{"formula": "tetragonal AgCu8 intermetallic", "sg": "I4/mmm", "xc": "OFR2", "remark": "doubtful: it includes the strain energy of another functional's geometry", "relative energy vs. the P-31m polymorph [meV per atom]": -8.15}